Q: What does r2SCAN meta-GGA give for Cd$_{4}$PdSr (P$\bar{6}$m2)?
A: The average DOS within approximately ±0.2 eV of the Fermi level is 0.497 states/eV per atom, the orientationally averaged unscreened plasma frequency is 5.929 eV, the in-plane Drude plasma frequency is 5.337 eV, the bare c-axis plasma frequency ω$_{p}$,c is 6.962 eV, the (ρλ)_avg over directions is 12.36 10⁻¹⁶ Ω m² and the basal-plane ρλ is 14.56 10⁻¹⁶ Ω m².

Q: What does DFT (PBEsol) give for PdPtRuV (Pmmm) (at the lattice parameters of TaRuPtPd)?
A: The average DOS within approximately ±0.2 eV of the Fermi level is 1.058 states/eV per atom and the average v$_{F}$ is 2.784 10⁵ m/s.

Q: What does r2SCAN meta-GGA give for PbK$_{2}$GeBr$_{6}$ (R3) (external pressure of 3 GPa)?
A: The length of lattice vector a is 7.882 angstrom, the c lattice constant is 17.47 angstrom, the D$_{calc}$ is 4.440 g/cm^3 and the average nearest-neighbour interatomic distance is 2.827 angstrom.

Q: What does HSE06 hybrid DFT give for Cd$_{3}$Mg$_{2}$SeTe$_{4}$ (R3m) (biaxially strained by +0.8% in the (10$\bar{1}$0) plane) (remark: without LO-TO splitting)?
A: The highest optical phonon frequency at Γ is 297 1/cm.

Task: estimate the HSE06 hybrid DFT result for CuF$_{3}$ (R$\bar{3}$c) (biaxially strained by -1.2% in the (10$\bar{1}$0) plane).
Answer: V/N 12.4 Å³/atom

Task: estimate the r2SCAN meta-GGA result for Rb2PoCl6 (I4/m).
Answer: V/N 31.7 Å³/atom

Task: estimate the DD-RSH-CAM result for LiNbO3-type TiZnO$_{3}$ (R3c) (under uniaxial strain of +1.6% in the [1$\bar{1}$00] direction, other dimensions fixed).
Answer: computed band gap E$_{g}$ 5.80 eV
In the lab, unstrained TiZnO3 (R-3) shows a band gap of 3.06 eV.

Task: estimate the HSE06 hybrid DFT result for Al$_{3}$CuHf$_{3}$Si$_{2}$ (P$\bar{6}$2m).
Answer: computed band gap E$_{g}$ 0.00 eV